First-principles data

| Crystal | Symmetry | Functional | E_g^dir − E_g (DD-r2SCANH) [eV] |
|---|---|---|---|
| Ba(OH)Br | Pnma | DD-r²SCANH with spin-orbit coupling | 0.00 |
| MgMoO4·H2O | C2/c | DD-r²SCANH with spin-orbit coupling | 0.01 |
| MgTeF6 | R-3 | DD-r²SCANH with spin-orbit coupling | 0.02 |
| K2LiCuF4 | P4/mmm | DD-r²SCANH with spin-orbit coupling | 0.70 |